Simulation summary

Calculations on the initial uptake of tetrakis(dimethylamido)hafnium after the inhibitor acetic acid (100 Pa; a full layer wherever it stays) on bare tungsten(110) versus amorphous TiO2, OH coverage 4.1 nm⁻² (precursor pressure of 10 Pa) with transition-state theory on rev-vdW-DF2//r2SCAN+rVV10 (no better than guessing on published processes) (remark: this method missed its lab check on sticking probabilities; first steps on ideal surfaces, not a film's selectivity; one patch of a glass that a learned potential made; the limits are for a further step that takes 1 s or no time; this approach missed its lab check on selectivity; uptake on TiO2 is rough; uptake on W(110) is rough) yield a log10 uptake-rate ratio, W(110) over TiO2, at 150 °C (lower bound) of -28.9, a log10 uptake-rate ratio, W(110) over TiO2, at 250 °C (lower bound) of -23.7, a log10 uptake-rate ratio, W(110) over TiO2, at 350 °C (lower bound) of -20.1, an upper limit of log10 of the uptake rate on W(110) over that on TiO2 at 150 °C of -20.2, an upper limit of log10 of the uptake rate on W(110) over that on TiO2 at 250 °C of -14.2 and an upper limit of log10 of the uptake rate on W(110) over that on TiO2 at 350 °C of -10.0.

Calculations on HfCl4 + AlH3 → HfHCl3 + AlH2Cl (gas-phase ligand exchange) with collision-limit rate theory on PW6B95-D3(BJ)//ωB97X-D3(BJ) (remark: not checked against measurements; no saddle was found, and the real rate may be far lower) yield a log10 of the upper-bound bimolecular rate constant in cm³/(molecule·s) at 100 °C (high-pressure limit) of -13.1, a log10 of the upper-bound bimolecular rate constant in cm³/(molecule·s) at 200 °C (high-pressure limit) of -12.0, a log10 of the upper-bound bimolecular rate constant in cm³/(molecule·s) at 300 °C (high-pressure limit) of -11.2 and a log10 of the upper-bound bimolecular rate constant in cm³/(molecule·s) at 400 °C (high-pressure limit) of -10.7.

With RPBE//r2SCAN+rVV10, we obtain for the reaction O-H* + SiH2(NEt2)2 → O-SiH2(NEt2)* + HNEt2 (first ligand exchange) on α-cristobalite SiO2(101) with 4.9 single silanols per nm² (1.63 nm² cell) (remark: not checked against measurements) a ΔE_ads before reaction (negative if bound) of 0.36 eV, a reaction energy ΔE, separated reactants → separated products of -0.50 eV, a ΔE_rxn from the separated reactants to the separated products, at the most favourable site found of -0.65 eV, a reaction energy ΔE, separated reactants → adsorbed products (before desorption) of -0.12 eV and a desorption energy of the gas-phase product of -0.38 eV.

Calculations on XeF2 adsorbed on AlN(0001) with NH2 on 3/4 of the top Al atoms and NH3 on the remaining 1/4 (molecularly adsorbed at 1.00 per nm²) with HSE06-D3//r2SCAN+rVV10 (remark: not checked against measurements; the slab has an unscreened polarization field; at best metastable, as a reacted form is lower in r2SCAN+rVV10) yield an adsorption energy (negative if bound) of -0.32 eV.

Calculations on the post-reactive complex in the gas-phase reaction of Ir(CH2CHCH2)(CO)3 with HCl to give IrCl(CO)3 and CH3CHCH2 (2S+1 = 1) with PBE0-D3(BJ)//ωB97X-D3(BJ) (remark: not checked against measurements) yield a H_rel (298 K, separated reactants as zero) of -93.3 kJ mol⁻¹.

With rev-vdW-DF2, we obtain for gaseous Hf(C16H34N2O2)(OiPr)2 (C16H34N2O2 has SMILES CN(CCN(C)CC([O-])C(C)(C)C)CC([O-])C(C)(C)C) (from the crystal with space group P-1, 2 formula units per primitive cell, hypothetical packing copied from the Ti analogue) a μ of 4.65 D, an average hafnium–oxygen bond length of 1.994 angstrom and an average hafnium–nitrogen bond length of 2.440 angstrom.

Calculations on tricarbonyl(1,3-cyclohexadiene)ruthenium adsorbed on hydroxylated monoclinic ZrO2(-111), with 4.5 bridging OH per nm² (1.33 nm² cell) with r2SCAN+rVV10 yield a nearest-neighbour distance from the molecule's O to surface Zr of 2.67 angstrom, a nearest-neighbour distance from the molecule's O to surface H of 2.07 angstrom and a sum of the Bader net atomic charges over the adsorbed molecule of -0.02 e.

Calculations on the gas-phase reaction W(OEt)6 → WH(OEt)5 + MeCHO with r2SCAN-D4//PBE0-D3(BJ) (remark: not checked against measurements) yield a ΔH‡_298K for a single step of 211.5 kJ mol⁻¹.

With r2SCAN, we obtain for an In atom (neighbours O at 2.05, 2.11, 2.12, 2.19 and 2.28 Å; nearest metal In at 3.06 Å; 4.38 Å from the defect) at an O vacancy (charge +1; the missing O was bonded to 1 In and 2 Ga; nearest metals Ga at 1.8 Å, In at 1.9 Å, Ga at 2.9 Å, In at 3.0 Å and Zn at 3.3 Å) in non-crystalline In–Ga–Zn oxide with [In]:[Ga]:[Zn] = 4:2:3 (remark: a learned potential made the glass; this form is never the stable one in HSE06) a s-channel spin population in the atom's projector augmented-wave sphere of 0.003 electrons, a p spin population ρp inside the atom's PAW sphere of 0.002 electrons and a d contribution to the atomic spin moment inside the PAW sphere of 0.001 electrons.

With r2SCAN+rVV10, we obtain for hexagonal wurtzite Al0.75Sc0.25N with a cation-site Be fraction of 4.17% and an anion-site O fraction of 4.17% (fully relaxed, single Al34Sc12Be2N46O2 SQS) a static dielectric constant perpendicular to c at fixed strain of 8.95 and an ε∥(0) for E ∥ c at fixed strain of 12.08.

With optB88-vdW//rev-vdW-DF2, we obtain for CHCCH* → CHC* + CH* on Si-terminated TaSi2(10-12) (remark: the same calculation in rev-vdW-DF2 missed its lab check; the surface itself rearranges) an activation energy from the adsorbed reactant of 1.18 eV.

Calculations on 3C-SiC (F-43m) with Sn on 6.25% of the Si sites (3.0×10²¹ cm⁻³) (periodic array of neutral dopants, at the undoped r2SCAN lattice, site symmetry -43m) with r2SCAN (remark: not checked against measurements) yield an average Sn nearest-neighbor distance of 2.083 angstrom, a displacement of the Sn atom from its ideal lattice site of 0.00 angstrom and an average nearest-neighbor distance of the replaced atom in the undoped crystal of 1.887 angstrom.

Calculations on Ir(C2H4)Cp adsorbed on Si-terminated IrSi(011) (axes b < a < c) with RPBE//rev-vdW-DF2 (remark: the same calculation in rev-vdW-DF2 missed its lab check) yield a formation energy w.r.t. Ir(s) + CH4(g) + H2(g) of 8.79 eV.

Calculations on SiGe (F-43m) with Sb on 6.25% of the Ge sites (1.5×10²¹ cm⁻³) (ordered alloy, periodic array of neutral dopants, at the undoped r2SCAN lattice, no spin-orbit coupling) with r2SCAN (remark: not checked against measurements) yield a number of conduction-band electrons per donor of 1.

Calculations on the gas-phase dissociative electron attachment e⁻ + InMe2Ph → InMe2⁻ + Ph with PBE0-D3(BJ)//ωB97X-D3(BJ) (remark: not checked against measurements) yield a thermodynamic threshold energy at 0 K of 1.90 eV.

With ωB97M-V//ωB97X-D3(BJ), we obtain for the gas-phase dissociation InMe2(NiPr2)⁺ → InMe(NiPr2) + CH3⁺ (remark: not checked against measurements) an energy change on dissociation at 0 K of 5.88 eV.